Calculated properties

Calculations on GaZnTi (P63/mmc, #194) with DFT (LDA) yield a density of states within about 0.4 eV of the Fermi level of 0.454 states/eV per atom. With DFT-PBEsol, we obtain for TiS (P-6m2, #187) a density of states within about 0.4 eV of the Fermi level of 0.324 states/eV per atom. With DFT-PBEsol, we obtain for Zn3CoMg2 (R-3m, #166) a density of states within about 0.4 eV of the Fermi level of 0.469 states/eV per atom. With optPBE-vdW, we obtain for In2Cu2PtPdZr2 (P-4m2, #115) ((1,1) superlattice) a density of states within about 0.4 eV of the Fermi level of 0.452 states/eV per atom. Calculations on Mo5Nb (C2/m, #12) with r2SCAN+SOC yield a density of states within about 0.4 eV of the Fermi level of 0.514 states/eV per atom. With DFT (r2SCAN), we obtain for cubic Al3Ti a density of states within about 0.4 eV of the Fermi level of 0.525 states/eV per atom. Calculations on VNbZr2C2N2 (P2/m, #10) ((2,2) superlattice) with DFT (r2SCAN) yield a density of states within about 0.4 eV of the Fermi level of 0.395 states/eV per atom. Calculations on NiCo (P4/mmm, #123) ((3,3) superlattice) with DFT (LDA) yield a density of states within about 0.4 eV of the Fermi level of 1.332 states/eV per atom, a spin polarisation near the Fermi level of -44.38 % and a largest spin moment on one atom of 1.556 μB. Measurements on NiCo (Fm-3m) find an ordered moment of 1.8 μB (for Co, neutron diffraction).